{"compound": "atomic Si on the N-terminated ε-TaN(10-11) surface", "system": "1.2 Si atoms/nm², most stable site", "method": "rev-vdW-DF2", "maximum displacement of the host atoms [angstrom]": 0.16, "host-lattice distortion energy E_dist [eV]": 0.39}
{"compound": "subsurface C interstitial in RuAl(110) (Al/Ru termination)", "system": "1.3 C atoms/nm², most stable site 2.15 to 4.3 Å deep", "method": "rev-vdW-DF2", "maximum displacement of the host atoms [angstrom]": 0.55, "host-lattice distortion energy E_dist [eV]": 1.26}
{"compound": "subsurface interstitial F under the Si/Ti-terminated Ti5Si3(0001) surface", "system": "the most weakly bound atom of an adsorbed layer of 4.2 F atoms/nm² (2 per cell), with the others left on the surface, most stable site up to 2.15 Å deep", "method": "rev-vdW-DF2", "remark": "run without spin, though it may be magnetic", "greatest distance moved by a host atom under the combined influence of the cell's F atoms [angstrom]": 0.13, "host-lattice strain energy per cell due to all F atoms [eV]": 0.31}
{"compound": "atomic O on the Mo/Si-terminated tetragonal MoSi2(110) surface", "system": "1.9 O atoms/nm², most stable site", "method": "rev-vdW-DF2", "maximum displacement of the host atoms [angstrom]": 0.08, "host-lattice distortion energy E_dist [eV]": 0.12}
{"compound": "the transition state for diffusion of F into the Rh(111) surface", "system": "the most weakly bound atom of an adsorbed layer of 5.3 F atoms/nm² (3 per cell), with the others left on the surface, between its most stable site on the surface and that 2.15 to 4.3 Å deep", "method": "rev-vdW-DF2", "greatest distance moved by a host atom under the combined influence of the cell's F atoms [angstrom]": 1.38, "host-lattice strain energy per cell due to all F atoms [eV]": 5.18}
{"compound": "atomic B on the Al-terminated γ-TiAl(110) surface", "system": "indices of the four-atom cell, 1.5 B atoms/nm², most stable site", "method": "rev-vdW-DF2", "maximum displacement of the host atoms [angstrom]": 0.11, "host-lattice distortion energy E_dist [eV]": 0.07}
{"compound": "O at a subsurface interstitial site of Ir(111)", "system": "the most weakly bound atom of an adsorbed layer of 15.5 O atoms/nm² (9 per cell), with the others left on the surface, most stable site 2.15 to 4.3 Å deep", "method": "rev-vdW-DF2", "greatest distance moved by a host atom under the combined influence of the cell's O atoms [angstrom]": 0.45, "host-lattice strain energy per cell due to all O atoms [eV]": 2.66}
{"compound": "saddle point for B diffusing into stepped Ru(101̄5)", "system": "1.0 B atoms/nm², between its most stable site up to 2.15 Å deep and that 2.15 to 4.3 Å deep", "method": "rev-vdW-DF2", "maximum displacement of the host atoms [angstrom]": 0.34, "host-lattice distortion energy E_dist [eV]": 2.16}